DFT results

r2SCAN predicts that an O atom (neighbours Zn at 1.95 Å (which has 4 O), In at 2.10 Å (5 O), In at 2.20 Å (6 O); H at 2.30 Å; 2.3 Å from the defect) at interstitial H (charge 0; as H on metal; nearest metals Zn at 1.8 Å, Zn at 2.0 Å, In at 2.3 Å, Ga at 2.7 Å and Ga at 3.1 Å) in a-InGaZnO4 obtained at a quenching rate of 270 K ps⁻¹ (remark: a learned potential made the glass; this form is never the stable one in HSE06) has a ¹⁷O isotropic hyperfine coupling constant of -41.0 MHz, a principal ¹⁷O hyperfine coupling constant of smallest magnitude of -6.0 MHz, a ¹⁷O hyperfine coupling A_yy (intermediate-magnitude principal value) of -7.0 MHz and a principal ¹⁷O hyperfine coupling constant of largest magnitude of -110 MHz.
r2SCAN predicts that an O atom (neighbours Ga at 1.86 Å (which has 5 O), Zn at 1.92 Å (4 O), Zn at 1.95 Å (3 O); 5.43 Å from the defect) at an O vacancy holding one H (charge 0; as H on metal; the missing O was bonded to 2 Ga and 2 Zn; nearest metals Zn at 1.9 Å, Zn at 2.0 Å, Ga at 2.4 Å, Ga at 2.4 Å and Zn at 3.1 Å) in amorphous Ga-Zn-O with Ga:Zn = 1:1 (remark: not checked against measurements; a learned potential made the glass; this form is never the stable one in HSE06) has a ¹⁷O isotropic hyperfine coupling constant of -47.1 MHz, a principal ¹⁷O hyperfine coupling constant of smallest magnitude of -37.4 MHz, a ¹⁷O hyperfine coupling A_yy (intermediate-magnitude principal value) of -37.5 MHz and a principal ¹⁷O hyperfine coupling constant of largest magnitude of -66.5 MHz.